formula  space group  case  method  remark  result
pristine monoclinic HfO₂(-111)  -  C atom (bonded to 3 H and C; one of 2 alike) of intact adsorbed acetylacetone (enol), θ = 0.76 nm⁻²  PBEsol ΔSCF on r2SCAN+rVV10 geometries  its lab check passed, but had no case like this; at best metastable, as a reacted form is lower  C 1s BE (vs. E_vac of the adsorbate-free surface, one-point calibration to experiment) 289.96 eV
α-quartz silicon dioxide  No. 154  nearest-neighbor Mg_Si–V_O pair, charge -2, atom: O with 1 Si at 1.55 Å and 1 Mg at 1.90 Å, 1.9 Å from the defect  HSE06 ΔSCF on r2SCAN geometries  such values missed their lab check  ΔBE(O 1s) vs. defect-free bulk -4.39 eV
zinc-blende gallium(III) arsenide  No. 216  nearest-neighbor N_As–V_As pair, charge 0, spin 1/2, about C1 symmetry, nucleus: Ga with 1 N at 2.04 Å and 3 As at 2.49 to 2.50 Å, 3.41 Å from the atom with the most spin  hybrid DFT (HSE06)  this charge is never the stable one; the isotropic part lacks core polarization  principal value of A(⁶⁹Ga) closest to zero 84.2 MHz; intermediate-magnitude principal value of the ⁶⁹Ga hyperfine tensor 85.5 MHz; gallium-69 hyperfine parameter along the principal axis of strongest coupling 98.3 MHz
monoclinic arsenic(III) selenide  No. 14  Si_Se center, 4e Wyckoff site, 2 As neighbours, mean distance 2.43 Å  r2SCAN+rVV10 with HSE06 band edges  a charge may not be stable  ZPL (h⁺ capture at q = -1) 1.11 eV; reorganisation energy λ for hole capture by a centre of charge -1 0.59 eV; mean phonon energy of the q → q + 1 hole-capture transition with q = -1 8 meV; lower limit of the Huang-Rhys parameter for hole capture at q = -1 71.2; classical activation barrier to radiationless hole capture at a centre of charge -1 0.11 eV; free-to-bound emission linewidth at 300 K (hole capture in charge state -1) 0.41 eV
adsorbed SiH₄ on hydroxylated hexagonal-phase La₂O₃(0001) with a hydroxyl density of 10.0 OH nm⁻²  -  intact molecule, surface coverage 0.83 nm^-2  HSE06-D3//r2SCAN+rVV10  not checked against measurements; one of several forms of this termination; the surface is metastable, as it has a lower form  E_ads (negative for stable adsorption) -0.56 eV
third transition state in the aqueous cleavage of the Ge-N bond of Ge(OH)3-NHGe(OH)3 (a cluster model of the oxidised surface of a nitride of Ge) by HF2⁻  -  3 further explicit waters, etchant at 1 mol/L, associative path; at this point: Ge-N breaks  ωB97M-V/SMD//B3LYP-D4  -  Wiberg bond index of the Ge–N bond to the leaving group 0.07; intrinsic atomic orbital partial charge on the central germanium atom 1.81 e; IAO charge q(N) of the leaving atom -0.97 e
TiN(111), with a full layer of NH in the places of the next N  -  reaction N-H* + SiMe3(NMe2) → N-SiMe3* + HNMe2 (first ligand exchange), in-plane supercell area 0.93 nm²  r2SCAN+rVV10  not checked against measurements  adsorption energy of the reactant before it reacts (negative values mean binding) -0.66 eV; E(separated products) − E(separated reactants) 0.70 eV; reaction energy at the most stable site found, from separated reactants to separated products -0.36 eV; reaction energy excluding product desorption (separated reactants to adsorbed products) 0.23 eV; product desorption energy 0.46 eV
polar orthorhombic (Pca21) ZrO2 with Yb on 6.25% of the cation sites and compensating vacancies on 1.56% of the O sites  -  stress-free, one quasi-random Zr30Yb2O63 cell, uniform polarization reversal with the polar and spacer layers swapping roles  DFT (PBEsol)  not checked against measurements  switching barrier Eb 33.3 meV per formula unit; energy difference between the reversed and initial states at fixed dopant positions 14.8 meV per formula unit; Psp (half the switching charge along c) 48.8 μC cm⁻²